Ni₃Pt₂Co₂ [R3m, no. 160], (11-20) facet, film 6.5 angstroms in thickness | r2SCAN | electronic density of states near the Fermi level (within about 0.2 eV) 0.862 states/eV per atom | spin polarisation in the vicinity of the Fermi level -61.27 % | largest on-site spin moment 2.191 μ_B
ZnPdYb, (001)-cut slab, thickness of about 8 Å, with substitution of the outermost Yb by Ce | rev-vdW-DF2 (remark: doubtful) | electronic density of states near the Fermi level (within about 0.2 eV) 1.724 states/eV per atom
NbCa₆O₈ [I4/mmm, no. 139], neutral interstitial C atom, supercell size: 30 atoms | r2SCAN | maximum atomic displacement in the host lattice 1.237 Å
Ta2NbW3Mo6 [Immm] | PET-OMat-S (machine-learned potential) (remark: without LO-TO splitting) | highest Γ-point phonon frequency 254 cm^-1
IrCr [P-6m2, no. 187], (11-20) facet, film 9.3 angstroms in thickness | TM | specific surface energy 3.64 J/m2
ordered Sn₀.₅Ge₀.₅O₂ [Cmmm, no. 65], substitutional As on the O site (next to 2 Ge and 1 Sn), substituted fraction x = 1/16 | r2SCAN | energy of substitution 6.85 eV
MgRb₂ClBr₃ [Immm, no. 71], (100) facet, film 5.0 angstroms in thickness | PBEsol | ionization energy 5.90 eV
ThNiSi [I41md], (110) surface, 7.1 Å film | r2SCAN+rVV10 | specific surface energy 1.84 J/m2
Ru₂WTa₃ [P4/mmm, no. 123], (101) facet, film 12.0 angstroms in thickness | HSE06 | electronic density of states near the Fermi level (within about 0.2 eV) 0.516 states/eV per atom
GaFeCaO₄ [Cmcm, no. 63] | N12 | largest on-site spin moment 3.737 μ_B
Ti2Ni3PdSi2Ge2 [C2] | PET-OMat-S (machine-learned potential) | incompressibility 147 GPa
Fe2IrCo5 [I4/mmm], neutral Co-on-Fe antisite, 32-atom cell, from the pure elements | r2SCAN | energy of formation 0.39 eV
YRuIn3 [Pm-3m], neutral Ru-on-In antisite (14-fold site), 30-atom cell | HSE06 | electronic density of states near the Fermi level (within about 0.4 eV) 0.470 states/eV per atom
PdLiRbF₆ [P312, no. 149], (11-20) facet, film 10.5 angstroms in thickness | BEEF-vdW (remark: doubtful: the gap is so narrow that the bands may be crossed or inverted) | calculated band gap Eg 0.14 eV
delafossite GaCuO₂, (10-10) facet, film 6.9 angstroms in thickness | LDA (remark: doubtful: it includes the strain energy of another functional's geometry) | specific surface energy 1.97 J/m2
GaSnNaF₆ [P312, no. 149], neutral F vacancy, 27-atom supercell, elemental reference states | HSE06 | energy of formation 5.46 eV
Zn₃Au₃Ca [P6₃/m, no. 176], (11-20) facet, film 8.3 angstroms in thickness | HSEsol (remark: doubtful: it includes the strain energy of another functional's geometry) | specific surface energy 1.04 J/m2
Co₂YLa [Amm2, no. 38], neutral Co-on-Y antisite defect, supercell size: 28 atoms | PBEsol | electronic density of states near the Fermi level (within about 0.4 eV) 1.192 states/eV per atom | spin polarisation in the vicinity of the Fermi level -21.51 % | net spin magnetization integrated over the cell 4.167 μ_B | largest on-site spin moment 1.630 μ_B
Ag₃Cu₃La₂Sr [P-62m, no. 189] | r2SCAN | calculated band gap Eg 0.00 eV
CoGe₂ [C2/m, no. 12] | PBEsol | ΔEf -0.20 eV/atom
Ir₂NbTiY [I-4m2, no. 119], (100) facet, film 8.6 angstroms in thickness | PBEsol | work function φ 4.09 eV
V₃Ti₂ZrC₆ [P-1, no. 2], neutral Ti vacancy, supercell size: 24 atoms | PBEsol | electronic density of states near the Fermi level (within about 0.4 eV) 0.367 states/eV per atom
ordered W₀.₇₅Mo₀.₂₅S₀.₂₅Se₁.₇₅ [Cm, no. 8], neutral W vacancy (next to 6 Se), supercell size: 24 atoms | MS-B86bl | calculated HOMO-LUMO gap 0.000 eV
Mo₄Ta₅ [I4/mmm, no. 139], (110) facet, film 20.4 angstroms in thickness | LDA | electronic density of states near the Fermi level (within about 0.2 eV) 0.750 states/eV per atom